{"formula": "reaction Ti(CH3CH(CH3)O)4(NH2)* + H* → Ti(CH3CH(CH3)O)3(NH2)* + CH3CH(CH3)OH* on N/Ti-terminated TiN(100)", "xc": "r2SCAN+rVV10//rev-vdW-DF2", "remark": "this method puts whole depositions too far uphill", "reaction energy E_rxn, non-interacting separate adsorbates [eV]": 0.58}
{"formula": "the reaction SiCl* + H* → HCl* + Si* on Ru(0001)", "xc": "r2SCAN+rVV10//rev-vdW-DF2", "remark": "not checked against measurements", "reaction energy E_rxn, non-interacting separate adsorbates [eV]": 1.76}
{"formula": "reaction iPr-dad* → 2 CH3CH(CH3)NCH* on Ni/Si-terminated NiSi(111)", "case": "iPr-dad: 1,4-diisopropyl-1,4-diazabutadiene", "xc": "RPBE//rev-vdW-DF2", "remark": "not checked against measurements; the surface itself rearranges", "reaction energy E_rxn, non-interacting separate adsorbates [eV]": -0.28}
{"formula": "the reaction C6H6* → CHCHCHCHCHCH* on Ni(111)", "xc": "optB88-vdW//rev-vdW-DF2", "remark": "not checked against measurements", "reaction energy E_rxn, non-interacting separate adsorbates [eV]": 0.98}
{"formula": "the reaction Mo(OH)* + H* → Mo* + H2O* on Si-terminated Mo5Si3(110)", "xc": "optB88-vdW//rev-vdW-DF2", "remark": "this method puts whole depositions too far uphill", "reaction energy E_rxn, non-interacting separate adsorbates [eV]": 1.79}
{"formula": "the reaction Al(CH3)2(Cp)* → Al(CH3)(Cp)* + CH3* on Al/Co-terminated CoAl(110)", "xc": "optB88-vdW//rev-vdW-DF2", "remark": "this method puts whole depositions too far uphill", "reaction energy E_rxn, non-interacting separate adsorbates [eV]": -1.39}
{"formula": "methylated amorphous SiO₂ with 2.8 Si-CH₃/nm² and 1.4 OH/nm² (model of SiOCH)", "case": "reaction OH* + EtSH → SEt* + H2O (EtSH = ethanethiol), lateral cell area: 1.45 nm²", "xc": "ωB97M-V//r2SCAN+rVV10", "remark": "not checked against measurements; one patch of a glass that a learned potential made; the slab may have a lower form", "ΔE_rxn (separated reactants → adsorbed products) [eV]": 0.03, "ΔE_rxn (separated reactants → separated products) [eV]": 0.36, "by-product desorption energy [eV]": 0.33}
{"formula": "dissociation of adsorbed CH₃OH into CH₃O* and H* on Al-terminated RuAl(100)", "xc": "r2SCAN+rVV10//rev-vdW-DF2", "remark": "not checked against measurements", "reaction energy E_rxn, non-interacting separate adsorbates [eV]": -0.71}
{"formula": "HI_ads + O_ads -> OH_ads + I_ads on CoSi₂(111) (Si-terminated)", "xc": "rev-vdW-DF2", "remark": "not checked against measurements", "reaction energy E_rxn, non-interacting separate adsorbates [eV]": -1.67}
{"formula": "Co (0001), bare", "case": "reaction hexyne → C6H9* + H* (by C-H scission; hexyne = 3-hexyne), lateral cell area: 0.84 nm²", "xc": "RPBE//r2SCAN+rVV10", "remark": "not checked against measurements", "E(adsorbed products) − E(separated reactants), with the surface annealed [eV]": -1.00}
{"formula": "reaction Ir(Me-amd)* + H* → Ir* + HMe-amd* on Ir(111)", "case": "HMe-amd: N,N'-dimethylacetamidine, Me-amd: N,N'-dimethylacetamidinate", "xc": "r2SCAN+rVV10//rev-vdW-DF2", "remark": "this method puts whole depositions too far uphill", "reaction energy E_rxn, non-interacting separate adsorbates [eV]": 0.39}
{"formula": "the reaction N2H4* → 2 NH2* on Mo(110) precovered with 6.2 Br per nm²", "case": "1.12 nm² cell", "xc": "rev-vdW-DF2", "remark": "not checked against measurements", "reaction energy E_rxn, non-interacting separate adsorbates [eV]": -2.57}
{"formula": "amorphous HfSiO₄ network", "case": "reaction Si-O + H2 → Si-H + H-O of one molecule with one Si-O bond, at one Si–O–Si linkage of 130°, 1.6 Å breaking bond selected for a low-energy final state, target Si bonded to 4 O, leaving O to 2 Si", "xc": "rev-vdW-DF2 on r2SCAN+rVV10 geometries", "remark": "the same calculation in r2SCAN+rVV10 missed its lab check on reaction energies; a learned potential made the glass; the search is unsure in glasses with a metal; the attacked bond doesn't fully break", "ΔE_rxn (vs. free molecule + empty glass, negative = favourable) [eV]": 0.26}
{"formula": "reaction CO* → C* + O* on Al/Ni-terminated NiAl(110) precovered with 4.3 CO per nm²", "case": "simulation cell of 0.94 nm² in the surface plane", "xc": "r2SCAN+rVV10//rev-vdW-DF2", "remark": "not checked against measurements", "reaction energy E_rxn, non-interacting separate adsorbates [eV]": -0.59}
{"formula": "dissociation of adsorbed CH₃CH into adsorbed CH₃C and adsorbed H on the Ru/Si-terminated (110) surface of CsCl-type RuSi", "xc": "rev-vdW-DF2", "remark": "not checked against measurements", "reaction energy E_rxn, non-interacting separate adsorbates [eV]": -0.16}
{"formula": "surface step Al(C₂H₅)₂* + ScBr₃* → Al(C₂H₅)₂Br* + ScBr₂* on the Al/Sc-terminated (111) face of Al₃Sc", "xc": "rev-vdW-DF2", "remark": "this method puts whole depositions too far uphill", "reaction energy E_rxn, non-interacting separate adsorbates [eV]": 0.81}
{"formula": "W (110), bare", "case": "reaction HfCp(OMe)3 → Hf(C5H5)(OMe)2* + OMe* (HfCp(OMe)3 = (cyclopentadienyl)trimethoxohafnium) at a full inhibitor layer of butanethiol (bound by BuSH → C4H9* + S* + ½ H2; 2.7 per nm²), lateral cell area: 1.48 nm²", "xc": "optB88-vdW//r2SCAN+rVV10", "remark": "not checked against measurements; the inhibitors move aside, over an unknown barrier", "ΔE_rxn (separated reactants → adsorbed products) [eV]": -0.12}
{"formula": "elementary step SiCl₂OH* + * → SiClOH* + Cl* on tetragonal MoSi₂(112) with Si termination", "xc": "r2SCAN+rVV10//rev-vdW-DF2", "remark": "not checked against measurements", "reaction energy E_rxn, non-interacting separate adsorbates [eV]": -0.24}
{"formula": "Cu (111), bare", "case": "reaction HfCp(NMe2)3 → Hf(C5H5)(NMe2)2* + NMe2* (HfCp(NMe2)3 = (cyclopentadienyl)tris(dimethylamido)hafnium) at a full inhibitor layer of ethanol (bound by EtOH → C2H5O* + ½ H2; 4.7 per nm²), less one molecule per cell,, lateral cell area: 1.48 nm²", "xc": "rev-vdW-DF2//r2SCAN+rVV10", "remark": "not checked against measurements; a product has no bond to the surface, and might desorb; includes a rearrangement of the surface; the inhibitors move aside, over an unknown barrier", "ΔE_rxn (separated reactants → adsorbed products) [eV]": -0.75}
{"formula": "amorphous Si3N4 with 4.3 NH2 and 4.3 NH per nm²", "case": "reaction N-H* + AlCl3 → N-AlCl2* + HCl, 1.16 nm² cell", "xc": "optB88-vdW//r2SCAN+rVV10", "remark": "not checked against measurements; its edge-sharing tetrahedra may be unusually reactive; one patch of a glass that a learned potential made; the slab has a lower form", "ΔE_rxn (separated reactants → separated products) [eV]": -0.98}
{"formula": "the reaction CH2CHCH2* → CH2CHCH* + H* on Al/Ir-terminated IrAl(110)", "xc": "r2SCAN+rVV10//rev-vdW-DF2", "remark": "not checked against measurements", "reaction energy E_rxn, non-interacting separate adsorbates [eV]": 0.22}
{"formula": "Rh(CH₃)(PF₃)₂* fragmentation step giving Rh(PF₃)₂* + CH₃* on an Rh(211) slab", "xc": "rev-vdW-DF2", "remark": "this method puts whole depositions too far uphill", "reaction energy E_rxn, non-interacting separate adsorbates [eV]": -0.73}
{"formula": "elementary step HCN* + * → CN* + H* on tetragonal WSi₂(112) with Si termination", "xc": "rev-vdW-DF2", "remark": "not checked against measurements; the surface itself rearranges", "reaction energy E_rxn, non-interacting separate adsorbates [eV]": 0.09}
{"formula": "elementary step Hf(NH₂)Br* → Hf(NH)Br* + H* at the Hf/N-terminated (100) surface of HfN", "xc": "RPBE//rev-vdW-DF2", "remark": "this method puts whole depositions too far uphill; the program warned about an electronic state", "reaction energy E_rxn, non-interacting separate adsorbates [eV]": -0.44}